Computed values

[PBEsol] Ga₆O (R3̄m): lowest zone-centre optic mode frequency (negative when imaginary) = 47.86 cm⁻¹
[rVV10] CS₁₄ (R3̄m): lowest zone-centre optic mode frequency (negative when imaginary) = 34.97 cm⁻¹
[r2SCAN+D3(BJ)] CH₆BF₄N₃ (R3m), pressurized to 3 GPa: lowest zone-centre optic mode frequency (negative when imaginary) = -30.75 cm⁻¹
[PBEsol] Ba2SrAlO (P4/mmm): lowest zone-centre optic mode frequency (negative when imaginary) = 48.36 cm⁻¹
[EAM (force field)] TaPt₂Ni (I4̄m2): lowest zone-centre optic mode frequency (negative when imaginary) = 97.32 cm⁻¹
[LDA] MgAu₂SiS₄ (I4̄2m): lowest zone-centre optic mode frequency (negative when imaginary) = -44.68 cm⁻¹
[PBEsol] Ga₄P₃Bi (I4̄2m): lowest zone-centre optic mode frequency (negative when imaginary) = 65.33 cm⁻¹, threshold energy for strong absorption (10 per micrometer) = 1.627 eV, reflectance (589 nm) = 43.94 %, refractive index at 589 nm = 4.491, optical extinction coefficient at a wavelength of 589 nm = 1.375, refractive index at 193 nm = 1.075
[MEAM (force field)] CrCo₃ (Pmmm): lowest zone-centre optic mode frequency (negative when imaginary) = 92.92 cm⁻¹
[PET-OMat-S (machine-learned potential)] PbHgS₂ (P4/mmm): lowest zone-centre optic mode frequency (negative when imaginary) = -161.8 cm⁻¹
[MACE-MPA-0 (machine-learned potential)] V₃Cr₂C₂N₃ (R3m): lowest zone-centre optic mode frequency (negative when imaginary) = -56.71 cm⁻¹
[SevenNet-l3i5 (machine-learned potential)] SrBaNb₂O₆ (P4/mmm): lowest zone-centre optic mode frequency (negative when imaginary) = 58.81 cm⁻¹
[MACE-MPA-0 (machine-learned potential)] NiAg₆Al (P4/mmm): lowest zone-centre optic mode frequency (negative when imaginary) = 75.94 cm⁻¹
[GFN1-xTB (tight binding)] V₃MoC₄ (P4/mmm): lowest zone-centre optic mode frequency (negative when imaginary) = 115.9 cm⁻¹
[MACE-MPA-0+D3(BJ) (machine-learned potential)] As4SeO7 (P-1): lowest zone-centre optic mode frequency (negative when imaginary) = 39.65 cm⁻¹
[LDA] SrBi₂S₄ (R3̄m): lowest zone-centre optic mode frequency (negative when imaginary) = 37.09 cm⁻¹
[rVV10] C₈H₁₀Se₄ (P2₁): lowest zone-centre optic mode frequency (negative when imaginary) = 23.95 cm⁻¹